First-principles data

We ran PBEsol with a finer k-mesh on r2SCAN+rVV10 geometries on a short-circuited Mo(110)/Hf₀.₅Zr₀.₅O₂(001)/Mo(110) capacitor with a polar Pca2_1 film (8 cation planes thick, ordered alloy, bcc Mo strained to fit the film, abrupt single-domain model, polarization counted from cubic fluorite, polarized from bottom to top, with one O vacancy in the outermost layer at the bottom interface, one per 79 Å², neutral cell) (remark: not checked against measurements) and found that its formation energy of a vacancy with respect to O₂ at 0 K, without correction is 4.19 eV. We ran RPBE//r2SCAN+rVV10 on initially bare cubic TaN(100), after replacing 2.6 N per nm² by O (in-plane supercell area: 0.77 nm2) (remark: a rebuilt layer, which a real surface needn't reach; r2SCAN+rVV10's magnetism here may be an artefact; the starting surface has a lower form) and found that its E_vac − EF is 4.56 eV and its Φ(modified) − Φ(unmodified) is 1.62 eV.